Calculated properties

A neutral In-on-Ir antisite in IrInO4 (P21/c) (24-atom cell, from the pure elements) was studied in r2SCAN, where its formation energy equals -0.44 eV. Within PBEsol, a neutral missing Ga atom (site 2 of 4) in ordered Ga<sub>0.8</sub>Al<sub>0.2</sub>Sb (No. 8) (30 atoms per supercell, pure elements as reference) (remark: doubtful) is found to have a formation energy of 1.89 eV. Within LDA, a neutral missing Te atom (site 1 of 3) in ordered CdSe<sub>0.5</sub>Te<sub>0.5</sub> (No. 25) (24 atoms per supercell, pure elements as reference) is found to have a formation energy of 2.48 eV. Within PBEsol, a neutral O vacancy (next to 4 In) in In3AlO6 (P-6m2) (30-atom cell, from the pure elements) is found to have a formation energy of 3.49 eV. Within HSE06, a neutral missing Se atom (site 3 of 5) in MgZn<sub>5</sub>SSe<sub>5</sub> (No. 6) (24 atoms per supercell, pure elements as reference) is found to have a formation energy of 4.04 eV. Within PBEsol, a neutral missing As atom (site 1 of 7) in Ga<sub>4</sub>Al<sub>4</sub>As<sub>7</sub>Sb (No. 8) (32 atoms per supercell, pure elements as reference) (remark: doubtful) is found to have a formation energy of 2.88 eV. Within mBEEF, a neutral Ru-on-Co antisite (site 2 of 2) in MoRu4Co3 (Cmm2) (32-atom cell, from the pure elements) (remark: doubtful: it includes the strain energy of another functional's geometry) is found to have a formation energy of -0.49 eV. Within HSE06, a neutral Se interstitial in Ni3InSnSe2 (R-3m) (28-atom cell, from the pure elements) (remark: doubtful: it includes the strain energy of another functional's geometry) is found to have a formation energy of 2.99 eV. Within r²SCAN+D3(BJ)-ATM, a neutral missing Br atom (12-fold site) in Ruddlesden–Popper antiperovskite Li<sub>7</sub>O<sub>2</sub>Br<sub>3</sub> (24 atoms per supercell, pure elements as reference) is found to have a formation energy of 4.55 eV. Within r2SCAN, a neutral Ga vacancy in Sc8AgGa2 (C2/m) (33-atom cell, from the pure elements) is found to have a formation energy of 2.03 eV. A neutral Ag vacancy in Au5Ag2 (P-1) (28-atom cell, Ag-rich) was studied in HSE06 (remark: doubtful: it includes the strain energy of another functional's geometry), where its formation energy equals 0.84 eV. A neutral missing vanadium atom (site 1 of 3) in TiV<sub>3</sub>O<sub>8</sub> (No. 6) (24 atoms per supercell, pure elements as reference) was studied in HSE06 (remark: doubtful: it includes the strain energy of another functional's geometry), where its formation energy equals 7.72 eV. A neutral Zr interstitial in Zr<sub>3</sub>SnTe<sub>8</sub> (No. 186) (24 atoms per supercell, pure elements as reference) was studied in MS-B86bl (remark: doubtful: it includes the strain energy of another functional's geometry), where its formation energy equals -2.67 eV. A neutral P-on-Se antisite defect (site 2 of 2) in Y<sub>6</sub>GeP<sub>2</sub>Se<sub>3</sub> (No. 2) (36 atoms per supercell, pure elements as reference) was studied in LDA (remark: doubtful: it includes the strain energy of another functional's geometry), where its formation energy equals 0.68 eV. Within LDA, a neutral Ta-on-Hf antisite defect in HfTaC<sub>2</sub> (No. 166) (28 atoms per supercell, pure elements as reference) (remark: doubtful: it includes the strain energy of another functional's geometry) is found to have a formation energy of 1.02 eV. Within HSE06, a neutral missing O atom (4-fold site) in Zr<sub>3</sub>PbO<sub>8</sub> (No. 121) (24 atoms per supercell, pure elements as reference) is found to have a formation energy of 1.55 eV.